First-principles data

r2SCAN gives tetragonal B6 Nb8 Si3 W7 (space group I4/mcm) a bulk modulus of 271 GPa.